compound & space group & case & theory & remark & p contribution to the site's PAW-sphere spin magnetisation [electrons] \\
\hline
monoclinic HfO$_{2}$ & - & N at an interstitial site paired with N at an interstitial site ($\mathrm{N_{i}}$–$\mathrm{N_{i}}$), charge +1, spin 1/2, about C1 symmetry, nucleus: O with 1 N at 1.44 Å and 3 Hf at 2.13 to 2.33 Å, 2.17 Å from the atom with the most spin & DFT-HSE06 & this charge is never the stable one & 0.080 \\
α-quartz SiO2 & P3221 & interstitial F next to interstitial H, charge -1, spin 1/2, about C1 symmetry, nucleus: O with 2 Si at 1.57 to 1.68 Å, 2.43 Å from the atom with the most spin & DFT-HSE06 & this charge is never the stable one & 0.037 \\